DFT results

La-Pt-Ni-In compound La2Pt3NiIn2 (No. 156)
functional: PET-OMat-S (machine-learned potential)
remark: without LO-TO splitting
ω_max(Γ): 164 1/cm